Calculated properties

Within r2SCAN+rVV10, the van der Waals bilayer of monolayer H-MoTe2 on polar monolayer Ga2Te3 in the α-In2Se3 structure (2×2 on √3×√3 cells, rotated by 30°, the polar layer strained to fit) (remark: not checked against measurements) is found to have a biaxial strain of the α-In2Se3-type Ga2Te3 layer of -0.24 %, an unsigned potential step across a free-standing α-In2Se3-type Ga2Te3 layer on this lattice of 0.884 V and a biaxial strain of the H-MoTe2 layer of 0.00 %.